Calculated properties

According to DD-PBE0 on HSE06 geometries, Ir<sub>Hf</sub> in monoclinic hafnium oxide (charge -2, spin 1/2, about C1 symmetry, nucleus: Hf with 7 O at 2.04 to 2.21 Å, 3.56 Å from the atom with the most spin) (remark: this charge is never the stable one) has a net unpaired spin inside the atomic Voronoi polyhedron of 0.001 electrons. At the DD-PBE0 on HSE06 geometries level, a Ti<sub>Si</sub>-Ga<sub>Si</sub> pair in 4H-silicon carbide (4H polytype, charge 0, spin 1/2, on the hexagonal site of Si and the quasi-cubic site of Si, about Cs symmetry, nucleus: Si with 4 C at 1.86 to 1.89 Å, 1.86 Å from the atom with the most spin, mean of 2 alike) (remark: probably depends on the cell's size) shows a net unpaired spin inside the atomic Voronoi polyhedron of 0.000 electrons. At the PBEsol on HSE06 geometries level, C on O's site next to F on O's site in monoclinic ZrO2 in P21/c (charge 0, spin 1/2, on the O site with 4 Zr at a mean 2.21 Å and the O site with 3 Zr at a mean 2.09 Å, about C1 symmetry, nucleus: Zr with 6 O at 2.07 to 2.33 Å and 1 C at 2.20 Å, 2.2 Å from the atom with the most spin) (remark: this charge is never the stable one) shows a net unpaired spin inside the atomic Voronoi polyhedron of 0.008 electrons.